Compound & Symmetry & Theory & Remark & Result \\
\hline
InCaAsO & P6_3mc, #186 & SevenNet-0 (machine-learned potential) & without LO-TO splitting & highest zone-center phonon frequency 414 cm-1 \\
MgSr2Se3 & P-3m1, #164 & r²SCAN & - & formation energy -2.02 eV/atom \\